DFT results

compound & symmetry & case & functional & remark & result \\
\hline
PdNiSi$_2$ & P4/mmm, no. 123 & at the lattice parameters of PdNiGa$_2$ & HISS & - & N(E) within ~0.2 eV of E$_F$ 0.275 states/eV per atom; mean carrier speed at the Fermi energy 8.319 10⁵ m/s \\
Y$_3$PdLi$_2$ & P4/mmm, no. 123 & - & PBEsol+DMFT & - & long-time d-shell moment in the paramagnet (maximum over sites) 0.017 μ_B; largest instantaneous d-shell moment m$_{inst}$ 0.759 μ_B; quasi-particle mass in units of the bare band mass 1.002 \\
Cs$_2$OsO$_2$F$_4$ & C2/m, no. 12 & +2.4% strain along the [001] axis, no transverse cell relaxation & r²SCAN & - & lowest zone-center optical phonon frequency (negative if imaginary) 53.20 cm⁻¹; mean electronic dielectric constant ε$_∞$ 2.565; direction-averaged n(0) 1.602 \\
In$_3$Ga$_2$AlAs$_6$ & P3m1, no. 156 & - & PBEsol & - & c$_{44}$ 25.45 GPa; ν$_{VRH}$ 0.284; Vickers hardness predicted by an empirical model 4.645 GPa; speed of sound (longitudinal, polycrystalline) 4.416 km s⁻¹; transverse sound velocity v$_t$ of the polycrystalline aggregate 2.425 km s⁻¹; Debye temperature from elastic constants 273.8 K \\
WZn$_7$ & Fm$\bar{3}$m, no. 225 & - & PET-OMat-S (machine-learned potential) & - & K$_0$ 117 GPa \\
Sr2CaPbTe4 & P2/m & +0.5% uniaxial strain along [001] & MACE-MPA-0 (machine-learned potential) & - & lowest zone-center optical phonon frequency (negative if imaginary) 42.61 cm⁻¹ \\
Ru$_5$Al$_2$ & R$\bar{3}$m, no. 166 & at the lattice parameters of Fe$_5$Al$_2$ & PBEsol & - & lowest zone-center optical phonon frequency (negative if imaginary) 104.5 cm⁻¹ \\
MgHgS2 & C2/m & - & r2SCAN-L & doubtful & direction-averaged hole mass m$_h$ (harmonic mean) 0.760 m₀ \\
Ag3Cu & P4/mmm & - & PBEsol & - & volume 15.3 Å³/atom \\
VIr$_3$ & Pm$\bar{3}$m, no. 221 & at the lattice parameters of TiIr$_3$ & LDA & - & N(E) within ~0.2 eV of E$_F$ 0.572 states/eV per atom; mean carrier speed at the Fermi energy 4.663 10⁵ m/s \\
TiCuGaAl & Pmmm & - & r²SCAN & - & N(E) within ~0.2 eV of E$_F$ 0.412 states/eV per atom; mean carrier speed at the Fermi energy 4.959 10⁵ m/s \\
sodium alanate & Cmcm, no. 63 & - & optB88-vdW & doubtful & direction-averaged hole mass m$_h$ (harmonic mean) 1.563 m₀ \\
V$_3$Al & P4/mmm, no. 123 & (100) in-plane biaxial strain of -2.4%, no out-of-plane cell relaxation & HSE06 & - & lowest zone-center optical phonon frequency (negative if imaginary) 175.5 cm⁻¹ \\
Zr$_4$NiCu & Cmmm, no. 65 & - & optPBE-vdW & - & formation enthalpy -0.22 eV per atom \\
Ba2SrCu3O6 & C2/m & +2.4% biaxial strain in the (100) plane & PET-OMAD-S (machine-learned potential) & without LO-TO splitting & highest Γ-point phonon frequency 404 cm⁻¹ \\
Au$_2$InO$_4$ & I4$_1$/a, no. 88 & - & HSE06 & - & calculated bandgap energy 0.00 eV \\